DFT results

near-interface oxygen vacancy in a-Al2O3/a-InGaZn4O7, 6.4 Å into the amorphous InGaZn4O7 from interface 1, at a site bonded to 1 Ga + 1 In + 2 Zn by r2SCAN meta-GGA (remark: one site in one model; the glass itself may hold the carrier; not converged with the cell's size; a lower structure may be missing; the same calculation in HSE06 missed its lab check) => (+2/0) charge transition level above the VBM of amorphous InGaZn4O7 1.24 eV
Zn replacing Hf near the interface of an amorphous HfO2 layer on amorphous InGaZn4O7, 1.0 Å into the amorphous HfO2 from interface 1, at a site bonded to 5 O by HISS (remark: one site in one model; a metastable level in HSE06; the same calculation in HSE06 missed its lab check) => (+2/+1) charge transition level above the VBM of amorphous InGaZn4O7 2.00 eV, (+1/0) charge transition level above the VBM of amorphous InGaZn4O7 1.62 eV, (-1/-2) charge transition level above the VBM of amorphous InGaZn4O7 1.91 eV